First-principles data

the O interstitial at the (211) twin boundary of C11b-type WSi2 (1 solute atom per 0.85 nm²) was studied in RPBE (remark: not checked against measurements), where its Rice-Wang change in the work of separation per solute atom (negative if embrittling) (solute at its most stable site on either fracture surface) equals -3.27 eV. Within RPBE, B at the Σ5 (001) twist grain boundary in fcc Rh (one solute atom per 0.72 nm²) (remark: only its sign in r2SCAN was checked against measurements) is found to have a Rice-Wang change in the work of separation per solute atom (negative if embrittling) (solute at its most stable site on either fracture surface) of -0.17 eV. P substituting for Al at the Σ5 (210)[001] symmetric tilt grain boundary in L1_2-Al3Sc (1 solute atom per 1.12 nm²) was studied in GGA-PBEsol (remark: not checked against measurements), where its Rice-Wang change in the work of separation per solute atom (negative if embrittling) (solute at its most stable site on either fracture surface) equals -0.67 eV. Within RPBE, interfacial Mn in the coincidence cell of Cu(111) on Ta-terminated trigonal Ta2N(0001) (1 solute per 0.72 nm², 13:9 surface unit cell match, twist angle 13.9°, Ta2N strain -1.2% and -1.2%) (remark: the same calculation in r2SCAN missed its lab check; an idealized interface, with no sites tried inside the Ta2N; the conductor would break within itself first) is found to have a Rice-Wang change in the work of separation per solute atom (negative if embrittling) (solute on the Cu fracture surface) of 0.18 eV. substitutional Co at the Rh site of the Σ5 (310)[001] symmetric tilt grain boundary in CsCl-type RhAl (1 solute atom per 0.84 nm²) was studied in RPBE (remark: not checked against measurements), where its Rice-Wang change in the work of separation per solute atom (negative if embrittling) (solute at its most stable site on either fracture surface) equals 0.01 eV. Si-for-Al substitution at the coincidence-site-lattice interface of Al3Sc(111) with O-terminated α-quartz SiO2(0001) (1 solute per 0.87 nm², 3:4 surface unit cell match, twist angle 30°, SiO2 strain 1.7% and 1.7%) was studied in r²SCAN (remark: this method missed its lab check; an idealized interface, with no sites tried inside the SiO2; the partner has distorted; a lower structure may exist; the conductor would break within itself first; the fracture surfaces are metastable; the bare oxygen-rich face may have a lower form), where its Rice-Wang change in the work of separation per solute atom (negative if embrittling) (solute on the Al3Sc fracture surface) equals 0.10 eV and its change in the work of separation per area (solute on the Al3Sc fracture surface) equals 0.02 J/m². Ti substituting for Si at the coincidence interface of Si-terminated CoSi2(111) with Ta-terminated WC-type TaN(0001) (one solute atom per 0.86 nm², matched at 7:12 surface cells, rotated by 10.9°, TaN strained by -2.2% and -2.2%) was studied in r²SCAN (remark: this method missed its lab check; an idealized interface, with no sites tried inside the TaN; the conductor would break within itself first), where its Rice-Wang change in the work of separation per solute atom (negative if embrittling) (solute on the CoSi2 fracture surface) equals 0.29 eV and its change in the work of separation per area (solute on the CoSi2 fracture surface) equals 0.05 J/m². Within r²SCAN, oxygen segregated at the Mo(110)∥Ru(0001) coincidence interface (one solute per 1.05 nm² of interface, lattice-matched at 15:16 surface cells with a 24.7° twist, mismatch strain of 3% and 0.9% taken up by Ru) (remark: this method missed its lab check; an idealized interface, with no sites tried inside the Ru) is found to have a Rice-Wang change in the work of separation per solute atom (negative if embrittling) (solute on the Mo fracture surface) of -3.06 eV and a change in the work of separation per area (solute on the Mo fracture surface) of -0.47 J/m². Within RPBE, O at the Σ13 (431)[-111] symmetric tilt grain boundary in bcc Mo (one solute atom per 1.01 nm²) (remark: only its sign in r2SCAN was checked against measurements) is found to have a Rice-Wang change in the work of separation per solute atom (negative if embrittling) (solute left where the cleavage finds it) of -1.98 eV. titanium at the coincidence-lattice interface of iridium (111) with the (0001) face of β-phase Si3N4 (1 solute per 1.60 nm², 25:3 surface unit cell match, twist angle 30°, Si3N4 strain 3.2% and 3.2%) was studied in r²SCAN (remark: this method missed its lab check; an idealized interface, with no sites tried inside the Si3N4), where its Rice-Wang change in the work of separation per solute atom (negative if embrittling) (solute on the Ir fracture surface) equals 0.30 eV and its change in the work of separation per area (solute on the Ir fracture surface) equals 0.03 J/m². Within GGA-PBEsol, Si substituting for Al at the coincidence interface of Al-terminated θ-CuAl2(001) with TiN(001) (1 solute per 0.72 nm², 1:4 surface unit cell match, twist angle 0°, TiN strain 0.3% and 0.3%) (remark: the same calculation in r2SCAN missed its lab check; an idealized interface, with no sites tried inside the TiN) is found to have a Rice-Wang change in the work of separation per solute atom (negative if embrittling) (solute on the CuAl2 fracture surface) of -0.32 eV. W substituting for Si at the (011) twin boundary in MnP-type NiSi (one solute atom per 0.66 nm²) was studied in r²SCAN (remark: not checked against measurements), where its Rice-Wang change in the work of separation per solute atom (negative if embrittling) (solute at its most stable site on either fracture surface) equals -0.55 eV, its change in the work of separation per area (solute at its most stable site on either fracture surface) equals -0.13 J/m² and its free-surface segregation energy from a substitutional site in bulk NiSi (negative if bound) (solute at its most stable site on either fracture surface) equals -0.60 eV.